| Formula | Symmetry | Case | Method | Result |
|---|---|---|---|---|
| Ga3Al2N5 | Imm2 | Zn substituting for Ga (site 1 of 2), 1 in 15 | r²SCAN | unit-cell edge length a 3.142 Å; lattice parameter b 15.76 Å; lattice parameter c 4.448 Å; doped-site bond distance d_avg, averaged over the 4 nearest neighbours 2.006 Å; per-atom volume change ΔV/V0 0.266 % |
| Sc3Pd4Ag | R-3m | Co substituting for Pd (next to 3 Ag, 6 Pd and 5 Sc), 1 in 16 | r²SCAN | unit-cell edge length a 4.601 Å; lattice parameter c 22.34 Å; doped-site bond distance d_avg, averaged over the 14 nearest neighbours 2.970 Å; per-atom volume change ΔV/V0 -0.970 % |